Calculated properties

Task: estimate the r²SCAN result for GaNb(PO4)2(SO4) in No. 9.
Answer: me*[001] 2.7 m0, b-axis electron effective mass 3.7 m0 and electron effective mass m* parallel to the reciprocal axis a* 46 m0

Task: estimate the r2SCAN shifted to the HSE06 gap + spin-orbit coupling result for rubidium lead bismuth chloride (RbPb2BiCl8) in No. 10.
Answer: direct absorption edge (α = 1 μm⁻¹) 3.06 eV, theoretical absorption edge offset above Eg 0.38 eV, direct absorption edge (α = 10 μm⁻¹) 3.21 eV, absorption coefficient at 589 nm from direct transitions 0.00 per μm and ideal solar cell efficiency for a 0.5 μm thick absorber with direct absorption only 3.3 %

Q: What does r²SCAN give for CaMg2Pd4Sn intermetallic in No. 166?
A: The Mg NQCC (absolute value) is 0.216 MHz, the highest pure quadrupole resonance frequency of magnesium is 0.065 MHz, the tin electric field gradient (Vzz) is -4.88 ×10²¹ V/m² and the tin electric field gradient (EFG) asymmetry parameter is 0.00.

Q: What does r²SCAN give for LaCoSn3 in Cmmm?
A: The Bader partial charge averaged over La sites is 1.45 e, the Bader partial charge averaged over Co sites is -0.53 e and the Bader partial charge averaged over Sn sites is -0.31 e.

Q: What does r²SCAN give for magnesium gallium germanide (Mg2GaGe) in No. 11?
A: The mean atoms-in-molecules (AIM) basin volume for Mg is 7.0 Å³, the mean atoms-in-molecules (AIM) basin volume for Ga is 30.7 Å³ and the mean atoms-in-molecules (AIM) basin volume for Ge is 34.2 Å³.

Task: estimate the r2SCAN+rVV10 result for barium strontium yttrium selenide (Ba2SrYSe4) in No. 10.
Answer: nearest-neighbour Y–Se distance 2.94 Å, nearest-neighbour Sr–Se distance 3.07 Å and nearest-neighbour Ba–Se distance 3.20 Å

Q: What does r²SCAN give for LaIrIn intermetallic in No. 189?
A: The wavelength of the dip in reflectivity is 630 nm and the reflectance at the dip is 44 %.

Task: estimate the r2SCAN+rVV10 result for thallium calcium neptunium sulfide (Tl2CaNpS4) in No. 10.
Answer: formation energy relative to the convex hull 16 meV atom⁻¹, atomization energy per atom 4.51 eV per atom, calculated density 6.44 g/cm3 and formation energy with SOC -1.450 eV per atom